DFT results

- monoclinic Li2Sn2Se3 (#12): optB88-vdW formation energy -0.81 eV per atom
- Hf2V2CN3 (Pmm2): PET-OMat-S (machine-learned potential) formation energy -1.19 eV per atom
- Sc2Rh2Zn (Immm): r2SCAN+rVV10 (remark: doubtful: it includes the strain energy of another functional's geometry) formation energy -0.81 eV per atom
- tetragonal Zr2TaRh (#123): DFT-HSE06 formation energy -0.46 eV per atom
- tetragonal Rh2CdAu3Zn6 (#107): PET-OMat-S (machine-learned potential) formation energy -0.26 eV per atom
- Al4SbAs3 (Pm-3m): PET-OMat-S (machine-learned potential) formation energy -0.07 eV per atom
- monoclinic In5Ga (#12): DFT-PBEsol formation energy 0.02 eV per atom
- rhombohedral Rb2K2CdP2 (#166): DFT-PBEsol formation energy -0.31 eV per atom
- hexagonal Zr2InN (#194): DFT-r2SCAN formation energy -1.23 eV per atom
- tetragonal Sr2GaTaO6 (#87): DFT-PBEsol formation energy -2.86 eV per atom
- orthorhombic TaIrZn (#44): DFT (LDA) (remark: doubtful: it includes the strain energy of another functional's geometry) formation energy -0.37 eV per atom
- trigonal Ba2SnS3 (#164): DFT (LDA) formation energy -1.61 eV per atom
- Li2HgSiS2Se2 (Fmm2): DFT-HSE06 formation energy -0.89 eV per atom
- triclinic BiSbNb2O8 (#2): DFT-PBEsol formation energy -2.16 eV per atom
- orthorhombic BaCa3Se4 (#65): SevenNet-l3i5+D3(BJ) (machine-learned potential) formation energy -2.05 eV per atom
- orthorhombic Na2AgF3 (#71): RPA@r2SCAN formation energy -2.29 eV per atom
- Ge3Si6C (Cm): WC (remark: doubtful: it includes the strain energy of another functional's geometry) formation energy 0.20 eV per atom
- Ni3Si (Pm-3m): SCAN formation energy -0.47 eV per atom [experiment: formation enthalpy = -149 kJ/mol (298 K)]
- tetragonal Al4C2SSe (#82): DFT-r2SCAN formation energy -0.68 eV per atom
- HgZn3OTe3 (R3m): DFT (LDA) (remark: doubtful: it includes the strain energy of another functional's geometry) formation energy -0.35 eV per atom
- tetragonal ZrVSb (#139): MS1 formation energy -0.57 eV per atom
- La2Ti2GeO9 (C2/m): DFT-HSE06 formation energy -3.11 eV per atom
- hexagonal LiCaBi (#186): DFT (LDA) formation energy -0.69 eV per atom
- monoclinic SrYScTe4 (#10): DFT-PBEsol formation energy -1.42 eV per atom